Compound & Space group & Case & Theory & Remark & Result \\
\hline
Cu3PS4 (copper thiophosphate) & P-43m & - & PBEsol & doubtful: the average over energy may be far from the value at the Fermi level itself, and can even change the other way & density of electronic states g(E) within roughly 0.2 eV on either side of the Fermi level 0.161 states/eV per atom \\
RhRu4Ni3 & P2/m & - & vdW-DF3-opt2 & - & density of electronic states g(E) within roughly 0.2 eV on either side of the Fermi level 1.369 states/eV per atom \\
Zr2GeC MAX phase & P63/mmc & - & r2SCAN+SOC & - & density of electronic states g(E) within roughly 0.2 eV on either side of the Fermi level 0.362 states/eV per atom \\
BaZnIn6 & P4/mmm & - & LDA & - & density of electronic states g(E) within roughly 0.2 eV on either side of the Fermi level 0.315 states/eV per atom \\
FeRhPdMn & I-4m2 & - & LDA & - & density of electronic states g(E) within roughly 0.2 eV on either side of the Fermi level 0.889 states/eV per atom; average band velocity magnitude at E_F 2.742 10⁵ m/s; maximum local spin moment 2.988 μ_B \\
Co4CuIn & F-43m & noncollinear tetrahedral spin configuration & r²SCAN & - & density of electronic states g(E) within roughly 0.2 eV on either side of the Fermi level 1.158 states/eV per atom; maximum local spin moment 1.425 μ_B \\
YPtAu4 & F-43m & - & r²SCAN & - & density of electronic states g(E) within roughly 0.2 eV on either side of the Fermi level 0.536 states/eV per atom \\
Fe3CoN4 & P-43m & +1% biaxial strain parallel to (001) & r²SCAN & - & density of electronic states g(E) within roughly 0.2 eV on either side of the Fermi level 0.440 states/eV per atom; strain-induced change in total energy 1.756 meV per atom; mean in-plane stress (negative in compression) 3.073 GPa \\
TiNbMo6 & P4/mmm & +4.5% shear, axes [110] and [001] & WC & - & density of electronic states g(E) within roughly 0.2 eV on either side of the Fermi level 0.613 states/eV per atom \\
CrCo3Te4 & P-43m & - & PBEsol & - & density of electronic states g(E) within roughly 0.2 eV on either side of the Fermi level 0.929 states/eV per atom; spin polarization near the Fermi level 32.18 %; maximum local spin moment 1.400 μ_B \\
Ba4RhP & C2/m & (001) biaxial strain, ε_∥ = +1.6%, ε_⊥ = 0 & r²SCAN & - & density of electronic states g(E) within roughly 0.2 eV on either side of the Fermi level 0.605 states/eV per atom; strain-induced change in total energy 1.423 meV per atom; mean in-plane stress (negative in compression) 0.401 GPa \\
B2 NiMn & - & -1% uniaxial deformation along [001] & v2-sregTM & - & density of electronic states g(E) within roughly 0.2 eV on either side of the Fermi level 0.742 states/eV per atom; average band velocity magnitude at E_F 3.177 10⁵ m/s; spin polarization near the Fermi level -61.88 %; maximum local spin moment 3.530 μ_B \\
Zr5In2Pb & I4/mmm & - & r²SCAN & - & density of electronic states g(E) within roughly 0.2 eV on either side of the Fermi level 0.814 states/eV per atom \\
InGa2Se4 & P-42m & (100) biaxial strain, ε_∥ = +2.4%, ε_⊥ = 0 & PBEsol & - & density of electronic states g(E) within roughly 0.2 eV on either side of the Fermi level 0.332 states/eV per atom; mean in-plane stress (negative in compression) 1.369 GPa \\
HfTaV2O6 & R3 & - & PBEsol & not the ground state; doubtful: it relaxed to a cell whose proportions differ from the given one's by over 8% & density of electronic states g(E) within roughly 0.2 eV on either side of the Fermi level 0.439 states/eV per atom; spin polarization near the Fermi level 46.83 %; maximum local spin moment 1.808 μ_B \\
Co3IrN & Pm-3m & - & r²SCAN & - & density of electronic states g(E) within roughly 0.2 eV on either side of the Fermi level 0.939 states/eV per atom; spin polarization near the Fermi level -78.57 %; maximum local spin moment 1.791 μ_B \\